Crystal, System, Method, Remark, ¹⁷O hyperfine coupling (Axx + Ayy + Azz)/3 [MHz], "Axial component of the ¹⁷O hyperfine tensor, (A∥ − A_iso)/2 [MHz]", e²qQ/h for ¹⁷O [MHz], Spin density integrated over the atom's Voronoi cell [electrons]
monoclinic hafnia, "Al-Cu pair (Al_Hf–Cu_i), charge +1, spin 1/2, about C1 symmetry, nucleus: O with 1 Al at 1.92 Å, 1 Cu at 1.95 Å and 2 Hf at 2.17 to 2.22 Å, 1.95 Å from the atom with the most spin", PBEsol on HSE06 geometries, -, -36.1, -18.1, 3.51, 0.108
α-aluminum oxide, "C-Ge pair (C_Al–Ge_Al), charge -1, spin 1/2, about C3 symmetry, nucleus: O with 4 Al at 1.84 to 1.98 Å, 4.13 Å from the atom with the most spin, mean of 3 alike", PBEsol on HSE06 geometries, this charge is never the stable one, -5.22, -0.76, 2.17, 0.005